Calculations on a W–N defect pair (W_Hf–N_O) in HfO4Zr (space group Pc, monoclinic) (polar orthorhombic phase, Hf and Zr in alternate (001) planes, charge 0, spin 1/2, on the O site with 2 Hf and 1 Zr at a mean 2.11 Å, about C1 symmetry, nucleus: O with 1 W at 1.99 Å and 2 Zr at 2.06 to 2.20 Å, 1.99 Å from the atom with the most spin) with HSE06 yield a ¹⁷O principal hyperfine coupling constant (smallest in magnitude) of 5.92 MHz, an intermediate-magnitude principal value of the ¹⁷O hyperfine tensor of 8.46 MHz, an oxygen-17 hyperfine interaction tensor eigenvalue farthest from zero of -12.7 MHz and a core-polarization contribution to the ¹⁷O isotropic hyperfine coupling constant of 3.34 MHz.

With DD-PBE0 on HSE06 geometries, we obtain for a vacancy–Zn defect pair (V_N–Zn_Al) in wurtzite AlN (charge +1, spin 1/2, about Cs symmetry, nucleus: Al with 3 N at 1.84 to 1.85 Å, with the most spin, mean of 2 alike) an e²qQ/h of ²⁷Al of 22.5 MHz and an atomic spin population (Voronoi partitioning) of 0.219 electrons.

Calculations on the reaction Ru(C6H6)(tmm)* → Ru(C6H6)* + tmm* on Ru(0001) precovered with 3.1 tmm per nm² (1.59 nm² cell, tmm: trimethylenemethane) with harmonic transition-state theory on RPBE//rev-vdW-DF2 (remark: only an estimate, as no saddle converged; may be too fast, as any rise to the separated fragments isn't counted; the reactant is unbound in this method, so this means little) yield a lg(k_fwd/s⁻¹) at 200 °C of -64.2, a lg(k_fwd/s⁻¹) at 300 °C of -50.6 and a lg(k_fwd/s⁻¹) at 400 °C of -41.1.

With r2SCAN+rVV10//rev-vdW-DF2, we obtain for HCOOH adsorbed on Ir(111) precovered with 7.8 Cl per nm² (1.03 nm² cell) (remark: the same calculation in rev-vdW-DF2 missed its lab check on clean surfaces; the search may have missed a lower arrangement of the layer; it binds differently on the clean surface) a ΔE_ads relative to the clean surface (positive = weaker adsorption) of 0.61 eV.

With HSE06 at r2SCAN's lattice, we obtain for Ga on Zn's site next to N on O's site in wurtzite ZnO (space group P63mc) (charge 0, Cs symmetry, local vibrational mode: the highest of 4, mainly a stretch of Ga-N) (remark: its lab check passed, but had no case like this) a harm. freq. of 748 1/cm.

Calculations on vacancy-mediated Pd diffusion in CNb (space group Fm-3m, cubic) (substitutional on the C site, paired with V_C) with optB86b-vdW on r2SCAN geometries (remark: not checked against measurements) yield an impurity–vacancy binding energy (positive if attractive) of 0.00 eV.

Calculations on an O atom (bonded to 3 Ga at 1.86 to 1.97 Å) in amorphous form of Ga2O3 (no defects, quench #7) with LAK on r2SCAN geometries (remark: such values missed their lab check; a learned potential made the glass) yield an electric quadrupole coupling constant C_Q of the O-17 nucleus of 6.13 MHz.

Calculations on O vacancy near the amorphous La2O3/amorphous SiO2 interface (0.5 angstroms inside the La2O3 (amorphous) from interface 1) with TASK (remark: one site in one model; the defect moves or rebonds away from this site; a lower state of another sort isn't counted; a lower structure may be missing; the same calculation in HSE06 missed its lab check) yield a (+2/+1) charge transition level above the a-La2O3 VBM of 0.83 eV.

With transition-state theory with Eckart tunneling on r2SCAN-D4//ωB97X-D3(BJ), we obtain for the gas-phase insertion GeH4 + SiF2 → GeH3SiHF2 (remark: the same calculation in ωB97M-V missed its lab check on rates; may be far slower at low pressure) a log10 k at 100 °C (high-pressure limit, k in cm³ molecule⁻¹ s⁻¹) of -27.6, a log10 k at 200 °C (high-pressure limit, k in cm³ molecule⁻¹ s⁻¹) of -24.4, a log10 k at 300 °C (high-pressure limit, k in cm³ molecule⁻¹ s⁻¹) of -22.3 and a log10 k at 400 °C (high-pressure limit, k in cm³ molecule⁻¹ s⁻¹) of -20.8.

With rev-vdW-DF2, we obtain for the band of the bend of OH bonded to two Al (the 2nd highest in wavenumber of 4 such; 2 modes per cell) at the reacting site before the step Ru(chd)(CO)3 → Ru(chd)(CO)2* + CO (chd = 1,3-cyclohexadiene) on hydroxylated (0001) surface of α-Al2O3 at a bridging OH coverage of 15.3 nm⁻² (slab model with a cell area of 1.4 nm²) (remark: such values missed their lab check in r2SCAN+rVV10) an intensity-weighted harmonic frequency ΣI_iω_i/ΣI_i of 902 1/cm.

With r2SCAN+rVV10, we obtain for an α-In2Se3-type single layer of AlGaS2Se whose five atomic planes run S, Al, Se, Ga, S from the bottom up (fixed-cell uniform reversal beginning at 4-fold metal down, 6-fold up, s measured as path length over all atoms, polar form with bottom 4-fold metal) (remark: not checked against measurements) a height of the central anion layer above the metals' mean position at s = 2.49 Å of -0.05 Å, a height of the central anion layer above the metals' mean position at s = 2.82 Å of -0.13 Å, a height of the central anion layer above the metals' mean position at s = 3.16 Å of -0.20 Å, a height of the central anion layer above the metals' mean position at s = 3.57 Å of -0.28 Å, a height of the central anion layer above the metals' mean position at s = 3.92 Å of -0.32 Å and a height of the central anion layer above the metals' mean position at s = 4.25 Å of -0.35 Å.

With HSE06, we obtain for interstitial H near the interface of monoclinic ZrO2(001) on amorphous SiO2 (6.8 Å into the amorphous SiO2 from interface 2, bonded to 1 O at charge +1, bonded to 1 Si at charge -1, Fermi level at the VBM of monoclinic ZrO2, against H2 molecules) (remark: one site in one model; not checked against measurements) a defect formation energy in charge state 0 of 2.35 eV and a defect formation energy in charge state -1 of 6.04 eV.